HfZrO4 [Pc], S_O, 2Hf+2Zr-coordinated O site (mean 2.19 Å), net spin polarization 1 μB in the +5 charge state and 0 μB in the +4 charge state, +4 state taken in its metastable configuration | DD-r2SCAN + one-dimensional multiphonon theory with HSE06 coupling (remark: it has rearranged away from the named sites; one charge is never the lowest (negative U); an unsure charge correction; one vibration describes it poorly; a lower structure may be missing; the host also self-traps holes; the repulsion is overstated; such values missed their lab check badly, and real capture can be far faster) | direct non-radiative multiphonon capture cross-section for holes at 300 K, defect initially in charge state +4 1.9e-20 cm²
diamond cubic Si, Pt_Si–F_i complex, overall spin moment 1 μB when the defect charge is 0, 0 μB when it is -1, metastable arrangement when it is 0 | HISS + one-dimensional multiphonon theory with HSE06 coupling (remark: from an extrapolated curve; other routes probably dominate; such values missed their lab check badly, and real capture can be far faster) | electron-capture cross section of the 0 charge state at 300 K, direct multiphonon process 1.7e-22 cm² | direct non-radiative multiphonon capture cross-section for holes at 300 K, defect initially in charge state -1 6.5e-20 cm²
wurtzite AlN, Si_Al–v_N complex, spin magnetic moments of 0 and 1 μB in charge states -2 and -3, respectively | HSE06 + one-dimensional multiphonon theory (remark: one charge is never the lowest (negative U); one vibration describes it poorly; such values missed their lab check badly, and real capture can be far faster) | electron-capture cross section of the -2 charge state at 300 K, direct multiphonon process 6.7e-22 cm² | electron-capture cross section of the -2 charge state at 150 K, direct multiphonon process 2.8e-24 cm² | electron-capture cross section of the -2 charge state at 450 K, direct multiphonon process 8.2e-21 cm² | C_n (300 K, direct multiphonon capture, defect charge q = -2 before capture) 1.4e-14 cm³/s | activation energy of the electron capture cross-section near 300 K, charge state -2 0.18 eV
β-Ga2O3 [C2/m], S on O's site next to a vacancy of Ga, on the Ga site with 4 O neighbours at a mean 1.84 Å and the O site with 3 Ga neighbours at a mean 1.87 Å, net spin 0 μB at charge +1 and 1 μB at charge 0 | HISS + one-dimensional multiphonon theory with HSE06 coupling (remark: one charge is never the lowest (negative U); the same atoms are lower as another defect; a lower electronic state was found; it has rearranged away from the named sites; from an extrapolated curve; other routes probably dominate; such values missed their lab check badly, and real capture can be far faster) | electron-capture cross section of the +1 charge state at 300 K, direct multiphonon process 1.7e-23 cm²
alpha-GaN, As_N–As_N complex, spin magnetic moments of 0 and 1 μB in charge states +2 and +1, respectively | DD-r2SCAN + one-dimensional multiphonon theory with HSE06 coupling (remark: other routes probably dominate; such values missed their lab check badly, and real capture can be far faster) | electron-capture cross section of the +2 charge state at 300 K, direct multiphonon process 5.7e-23 cm²